Simulation summary

Calculations on MoCl5 adsorbed on a full inhibitor layer of butylsilane (bound by SiH3(nBu) → SiC4H11* + ½ H2; 5.6 per nm²), less one molecule per cell, on pristine TiN(100) (supercell area of 1.78 nm²) with r²SCAN+rVV10 (remark: not checked against measurements; the adsorbed precursor is ionized, so this holds only at about one per cell) yield a molecular adsorption energy (negative if bound) of -1.14 eV.
With r²SCAN+rVV10, we obtain for the reaction O-H* + MoO2Cl2 → O-MoO2Cl* + HCl at a full inhibitor layer of 3-hexyne (bound by hexyne + H* → C6H11*; 2.5 per nm²), less one molecule per cell, on a-HfO2 slab with 6.7 surface OH per nm² (supercell area of 1.19 nm²) (remark: not checked against measurements; from a constrained structure, not a true saddle; one patch of a glass that a learned potential made) a transition-state energy (relative to the separated reactants) of -0.99 eV and a shift of the transition-state energy by the inhibitor (inhibited less uninhibited surface, each at its best site) of 0.13 eV.
With r²SCAN+rVV10, we obtain for the reaction MoO2Cl2 → MoO2Cl* + Cl* at a full inhibitor layer of aniline (bound by aniline → C6H6N* + ½ H2; 3.7 per nm²) on clean copper (110) surface (supercell area of 1.08 nm²) (remark: an inhibitor lifts off the surface, over an unknown barrier; includes a rearrangement of the surface; the inhibitors move aside, over an unknown barrier) a Bader charge of the reacting Mo atom at the transition state of 2.36 e and a Bader charge of the reacting Cl atom at the transition state of -0.63 e.
Calculations on (cyclopentadienyl)trimethoxohafnium adsorbed on a full inhibitor layer of acetic acid (bound by AcOH → C2H3O2* + ½ H2; 7.4 per nm²), less one molecule per cell, on bare W(110) (1.48 nm² cell) with optB88-vdW//r²SCAN+rVV10 (remark: not checked against measurements) yield a molecular adsorption energy (negative if bound) of -0.59 eV.
Calculations on the reaction MoCl5 → MoCl4* + Cl* at a full inhibitor layer of butylphosphonic acid (bound by BuPO3H2 + OH* → PC4H10O3* + H2O; 3.4 per nm²), less one molecule per cell, on a-MoO3 with 4.1 OH/nm² (Mo native oxide model) (supercell area of 1.46 nm²) with r²SCAN+rVV10 (remark: not checked against measurements; a product has no bond to the surface, and might desorb; a surface atom is drawn up, over an unknown barrier; its electronic state is in doubt; may be too low, as electrons probably enter the slab's coarsely sampled conduction band; one patch of a glass that a learned potential made; the reference layer relaxed to a lower form) yield a reaction energy (from the separated reactants to the adsorbed products) of -0.46 eV.
With r²SCAN+rVV10, we obtain for the reaction N-H* + Mn(EtCp)2 → N-Mn(EtCp)* + EtCpH (Mn(EtCp)2 = bis(ethylcyclopentadienyl)manganese) on amorphous Si3N4 with 4.3×10¹⁴ cm⁻² NH2 and 4.3×10¹⁴ cm⁻² NH (supercell area of 1.16 nm²) (remark: one patch of a glass that a learned potential made; the slab has a lower form) a H-C distance at the transition state (a bond that the reaction forms) of 1.38 Å, a Mn-N distance at the transition state (a bond that the reaction forms) of 2.07 Å, a N-H distance at the transition state (a bond that the reaction breaks) of 1.36 Å, a Mn-C distance at the transition state (a bond that the reaction breaks, shortest of 5) of 3.58 Å, a Mn-C distance at the transition state (a bond that the reaction breaks, longest of 5) of 3.88 Å and a lower bound on the transition state's imaginary frequency of 1042 cm-1.
Calculations on the reaction SiMe2(NMe2)2 → C6H17N2Si* + H* (by C-H scission, with the H going to the surface's N; SiMe2(NMe2)2 = bis(dimethylamino)dimethylsilane) on bare cubic-phase TaN(100) with a distortion (supercell area of 1.54 nm²) with rev-vdW-DF2//r²SCAN+rVV10 (remark: r2SCAN+rVV10 missed its lab check on barriers; a structure isn't fully relaxed; its electronic state is in doubt; the ideal slab's distortion is peculiar to this cell) yield an activation barrier (from the adsorbed state) of 0.84 eV and a transition-state energy (relative to the separated reactants) of -1.21 eV.
With transition-state theory on r²SCAN+rVV10, we obtain for the reaction [C4H9S]* + Ru(EtCp)2 → EtCp* + [C4H9S]Ru(EtCp) (Ru(EtCp)2 = bis(ethylcyclopentadienyl)ruthenium) at a full inhibitor layer of butanethiol (bound by BuSH + OH* → C4H9S* + H2O; 5.5 per nm²) on hydroxylated wurtzite ZnO(0001), with 5.6 bridging OH per nm² (1.44 nm² cell, gas at 10 Pa) (remark: not checked against measurements; from a constrained structure, not a true saddle; the final products' energy is unknown; the polar slab has an unscreened field; with estimated vibrations) a log10 of the net rate per site in s⁻¹, ignoring competing reactions (150 °C) of -97.0, a log10 of the net rate per site in s⁻¹, ignoring competing reactions (250 °C) of -78.6 and a log10 of the net rate per site in s⁻¹, ignoring competing reactions (350 °C) of -66.1.
With r²SCAN+rVV10, we obtain for the reaction WF6 → WF5* + F* at a full inhibitor layer of (dimethylamino)trimethylsilane (bound by SiMe3(NMe2) + H* → SiC3H9* + C2H7N; 2.7 per nm²) on a-Al2O3 slab with 7.2 surface OH per nm² (supercell area of 1.11 nm²) (remark: not checked against measurements; one patch of a glass that a learned potential made; the slab has a lower form) a transition-state energy (relative to the separated reactants) of 0.74 eV, an activation barrier (from the adsorbed state) of 1.20 eV, a shift of the transition-state energy by the inhibitor (inhibited less uninhibited surface, each at its best site) of 2.20 eV and a reaction energy (from the separated reactants to the adsorbed products) of 0.64 eV.
Calculations on bis(ethylbenzene)molybdenum adsorbed on 4H-SiC(0001):H (one Si–H bond per topmost Si) (supercell area 0.98 nm², p_gas = 10 Pa) with transition-state theory on HSE06-D3(BJ)//r²SCAN+rVV10 (remark: not checked against measurements; a structure isn't fully relaxed; crowded by its periodic images; on the hexagonally stacked one of this polytype's two terraces) yield a log10 of the equilibrium fractional coverage by the intact molecule, ignoring reactions (250 °C) of -5.5.
Calculations on the reaction Mo(C6H6)* + H2 → Mo(H2)* + C6H6 (with further changes of bonds, with the co-reactant's H-H bond parted) on Si(100)-(2×1), with one H on each dimer atom, carrying the product of Mo(C6H6)2 → Mo(C6H6)* + C6H6 (supercell area 1.18 nm², p_gas = 10 Pa) with transition-state theory on r²SCAN+rVV10 (remark: not checked against measurements; a bond of the adsorbed molecule is much longer than in the gas; a lower path may exist; other bonds change too; the precursor's own reaction is doubtful; the products lie above the transition state; the reference surface isn't in its lowest form; the reference surface relaxed to a lower form; the saddle covers only an earlier part of the step) yield a log10 of the prefactor of the reaction from the adsorbed state in s⁻¹ (250 °C) of 14.9.
With transition-state theory on r²SCAN+rVV10, we obtain for the reaction Si(OH)(OtBu)3 → C12H27O4Si* + H* (by O-H scission; Si(OH)(OtBu)3 = tris(tert-butoxy)(hydroxy)silane) at a full inhibitor layer of (dimethylamino)trimethylsilane (bound by SiMe3(NMe2) + H* → SiC3H9* + C2H7N; 2.8 per nm²), less one molecule per cell, on a-SiO2 slab with 4.1 surface OH per nm² (supercell area 1.45 nm², p_gas = 10 Pa) (remark: not checked against measurements; one patch of a glass that a learned potential made; the slab has a lower form; with estimated vibrations) a log10 of the net rate per site in s⁻¹, ignoring competing reactions (150 °C) of -12.6, a log10 of the net rate per site in s⁻¹, ignoring competing reactions (250 °C) of -10.9 and a log10 of the net rate per site in s⁻¹, ignoring competing reactions (350 °C) of -9.9.
Calculations on the reaction [C2H3O2]* + Hf(NMe2)4 → NMe2* + [C2H3O2]Hf(NMe2)3* (Hf(NMe2)4 = tetrakis(dimethylamido)hafnium) at a full inhibitor layer of acetic acid (bound by AcOH → C2H3O2* + ½ H2; 7.2 per nm²) on clean platinum (111) surface (supercell area 1.67 nm², p_gas = 10 Pa) with transition-state theory on r²SCAN+rVV10 (remark: not checked against measurements; a structure isn't fully relaxed; from a constrained structure, not a true saddle; with estimated vibrations) yield a log10 of the prefactor of the reaction from the adsorbed state in s⁻¹ (250 °C) of 9.2 and a log10 of the rate constant of the reaction from the adsorbed state in s⁻¹ (250 °C) of -21.0.
Calculations on the reaction O-H* + Ru(EtCp)2 → O-Ru(EtCp)* + EtCpH (Ru(EtCp)2 = bis(ethylcyclopentadienyl)ruthenium) at a full inhibitor layer of bis(dimethylamino)dimethylsilane (bound by SiMe2(NMe2)2 + H* → SiC4H12N* + C2H7N; 1.9 per nm²), less one molecule per cell, on native-oxide model for ruthenium consisting of a disordered RuO2 layer on Ru(0001) with 3.8 OH per square nanometre (supercell area 1.57 nm², p_gas = 10 Pa) with transition-state theory on optB88-vdW//r²SCAN+rVV10 (remark: not checked against measurements; its electronic state is in doubt; one patch of a glass that a learned potential made; with estimated vibrations) yield a Arrhenius activation energy of the reaction from the adsorbed state (250 °C) of 1.45 eV, a log10 of the rate constant of the reaction from the adsorbed state in s⁻¹ (250 °C) of -1.3, a log10 of the reverse rate constant in s⁻¹ (250 °C) of 9.7 and a log10 of the reaction probability per collision (250 °C) of -9.2.
Calculations on the reaction O-H* + RuCp2 → O-Ru(C5H5)* + CpH (RuCp2 = bis(cyclopentadienyl)ruthenium) on hydroxylated rutile SnO2 (110) slab with 4.7 terminal OH/nm² and 4.7 bridging OH/nm² (supercell area of 1.29 nm²) with optB88-vdW//r²SCAN+rVV10 (remark: r2SCAN+rVV10 missed its lab check on barriers; an electron probably moves on adsorption; other bonds change too; sensitive to the slab's thickness) yield an activation barrier (from the adsorbed state) of 1.64 eV.
With transition-state theory on r²SCAN+rVV10, we obtain for the reaction CoCp2 → Co(C5H5)* + C5H5* (CoCp2 = bis(cyclopentadienyl)cobalt) at a full inhibitor layer of aniline (bound by aniline → C6H6N* + ½ H2; 2.0 per nm²), less one molecule per cell, on clean cobalt (0001) surface (supercell area 1.47 nm², p_gas = 10 Pa) (remark: not checked against measurements; from a constrained structure, not a true saddle; the top may be a constrained point on the way into the layer; with estimated vibrations) a log10 of the prefactor of the reaction from the adsorbed state in s⁻¹ (250 °C) of 11.6 and a log10 of the rate constant of the reaction from the adsorbed state in s⁻¹ (250 °C) of 6.4.